| Formula | Symmetry | System | Functional | Remark | Result |
|---|---|---|---|---|---|
| N on Si's site near the interface of pseudomorphic Si0.75Ge0.25 on Si(001) | - | 7.2 Å into the Si from interface 1, at a site bonded to 4 Si | DFT-r2SCAN | one site in one model; one charge is only metastable; the same calculation in HSE06 missed its lab check | +1/0 trap level above the Si0.75Ge0.25 valence band edge -0.08 eV |
| the gas-phase dissociative ionization e⁻ + LaCl3(CO) → LaCl2(CO)⁺ + Cl + 2 e⁻ | - | - | CCSD(T)//ωB97X-D3(BJ) | not checked against measurements | thermodynamic threshold energy at 0 K 11.15 eV |
| the gas-phase ligand exchange MoH2Cl3 + SiH4 → MoH3Cl2 + SiH3Cl | - | - | r²SCAN-D4//ωB97X-D3(BJ) | not checked against measurements | enthalpy of reaction at 298 K 19.3 kJ/mol |
| TiN | Fm-3m | randomly placed Ta atoms on Ti sites, 2.9 per 100 lattice sites, or 6% of the Ti sites | DFT-PBEsol | - | calculated density 6.14 g/cm3; volume change relative to the perfect crystal with the same number of lattice sites (uncertainty at least 0.5 percentage points) 0.8 % |
| OH-terminated amorphous InGaZnO4 (6.9 OH nm⁻²) | - | band of the Si-H stretch of SiH2 bonded to two O (2 modes per cell) at the reacting site after the step O-SiH2(NHtBu)* + H2O → O-SiH2(OH)* + tBuNH2 (earlier: SiH2(NHtBu)2 binds at O-H and loses NHtBu as tBuNH2), 1.2 nm² cell | r²SCAN+rVV10 | not checked against measurements; one small patch, and a learned potential made the glass; the product may have lower forms | per-cell infrared absorption intensity for light polarized normal to the surface 25 km/mol |
| (2×1)-reconstructed Si(100) with one Br on every dimer atom after Br→F exchange of 3.4 per nm² | - | 1.18 nm² cell | r²SCAN+rVV10 | this method missed its lab check on level shifts | highest occupied state of the slab's upper half relative to the vacuum level -6.26 eV; E_CBM − E_vac for the slab's top half -5.00 eV |
| HF-covered 4H-SiC(11-20) (11.2 HF per nm², starting from the bare surface) | - | removal of one surface atom as SiF3(g), 1.07 nm² cell | RPBE//r²SCAN+rVV10 | not checked against measurements; a rebuilt layer, which a real surface needn't reach; an upper bound | energy of removal at the most favourable site found, using surface ligands where any are needed 3.57 eV |
| amorphous In-Ga oxide (In:Ga = 1:2) | - | Ga atom (neighbours O at 1.85, 1.87, 1.87 and 1.90 Å; nearest metal Ga at 3.09 Å; 2.34 Å from the defect) at an O vacancy (charge +2; the missing O was bonded to 1 In and 2 Ga; nearest metals Ga at 2.0 Å, Ga at 2.3 Å, In at 2.5 Å, Ga at 2.9 Å and Ga at 3.1 Å) | LAK ΔSCF on r²SCAN geometries | not checked against measurements; a learned potential made the glass; without the cell's charged background, about 0.2 eV higher per unit of positive charge | Ga 2p chemical shift in binding energy, referenced to the average of all Ga sites in the defect-free film 0.54 eV |
| low quartz (SiO2) | - | Te incorporated on the O sublattice (Te_O), charge +1, spin 1/2, about C1 symmetry, nucleus: Si with 3 O at 1.59 to 1.60 Å and 1 Te at 2.47 Å, 2.47 Å from the atom with the most spin, mean of 2 alike | r²SCAN on HSE06 geometries | the isotropic part lacks core polarization | ²⁹Si isotropic hyperfine coupling constant 25.9 MHz; anisotropic ²⁹Si hyperfine constant b (A∥ = a + 2b) 1.21 MHz |
| reaction MoH2Cp2* → MoH2(cyclo[CCHCHCHCH])(Cp)* + H* on Mo(321) precovered with 1.8 (Cp) per nm² | - | 1.67 nm² cell | harmonic transition-state theory on r²SCAN+rVV10//rev-vdW-DF2 | the same calculation in rev-vdW-DF2 missed its lab check on clean surfaces' barriers; an adsorbate's ring lies on the surface, and has nearly left its metal; an adsorbed state may be short-lived; it may split as it lands; may be too fast, as any rise to the separated fragments isn't counted | decadic logarithm of the forward rate coefficient in s⁻¹ at 200 °C 7.3; decadic logarithm of the forward rate coefficient in s⁻¹ at 300 °C 8.2; decadic logarithm of the forward rate coefficient in s⁻¹ at 400 °C 8.8 |
| HfO2/SiO2/Si(001) | - | O atom (bonded to 2 Si at 1.60 Å with an angle of 152°; 2.6 Å from the defect's centre; 2.9 Å into the amorphous SiO2 from the SiO2/HfO2 interface nearest the channel's upper face) at interstitial O (charge 0; 1.1 Å into the amorphous SiO2 from the Si/SiO2 interface at the channel's upper face) in a stack | HSE06 ΔSCF | atoms' shifts narrowly missed their lab check; one small model of the interface; atoms move off their sites | O 1s core-electron binding energy (CEBE) minus its mean inside the amorphous SiO2 on the channel's top face without the defect -0.04 eV |
| bare (111)-oriented aluminum surface | - | W atom (in C5O5W; bonded to 5 C, and to 3 Al of the surface) of the adsorbed product of the step W(CO)6 → W(CO)5* + CO*, coverage 0.91 per nm² | PBEsol ΔSCF on r²SCAN+rVV10 geometries | its lab check passed, but had no case like this; its calibration, in a metal, may not carry over; the product may have lower forms; less sure for a transition metal in a compound | BE(W 4f7/2) relative to the Fermi edge with single-line experimental calibration 31.67 eV |